DFT-PBEsol run on hexagonal Y2ZrIr3 (space group P6_3/mmc, #194) finished: formation energy = -0.8 eV/atom
DFT-r2SCAN run on orthorhombic LuScFe4C4 (space group F222, #22) finished: formation energy = -0.2 eV/atom
DFT-PBEsol run on tetragonal Yb4H4Br3Cl (space group I4mm, #107) finished: formation energy = -1.4 eV/atom
DFT-HSE06 run on orthorhombic HfTa5Mo6 (space group Immm, #71) (remark: doubtful: it includes the strain energy of another functional's geometry) finished: formation energy = -0.1 eV/atom